## AlBN$_2$ (space group P$\bar{4}$m2, No. 115)
DFT (PBE) results
volume per atom: 8.2 Å^3/atom

## ordered Sn$_{0.5}$Si$_{0.5}$O$_2$ (space group Cmmm, No. 65), +1.6% biaxial strain parallel to (100)
CHGNet 0.3.0+D3(BJ) (machine-learned potential) results
volume per atom: 10.2 Å^3/atom

## ZrNb$_5$CN$_5$ (space group P3m1, No. 156), +1% axial strain in the [11$\bar{2}$0] direction
PET-OMat-S (machine-learned potential) results
volume per atom: 11.2 Å^3/atom

## ordered Ta$_{0.5}$Nb$_{0.5}$As$_{0.25}$P$_{0.75}$ (space group Cm, No. 8), +2.4% biaxial strain parallel to (010)
optB88-vdW results
volume per atom: 17.1 Å^3/atom